DFT results

r2SCAN+rVV10 run on hydroxylated monoclinic ZrO2 (001) facet with 7.5 μ-OH groups per nm², surface Zr atom (bonded to 6 O, and to N of the adsorbate; 1.0 Å below the adsorbate-free surface's top heavy atom) beside the adsorbed product of the step O-H* + O-Hf(C5H5)(NMe2)2* → (O)2Hf(C5H5)(NMe2)* + HNMe2 (earlier: HfCp(NMe2)3 binds at O-H and loses NMe2 as HNMe2), coverage 0.93 per nm² (remark: the product may have lower forms) finished: length of the shortest zirconium–oxygen bond = 2.00 Å, longest Zr-O bond distance = 2.41 Å, zirconium–nitrogen bond distance to the adsorbate = 2.45 Å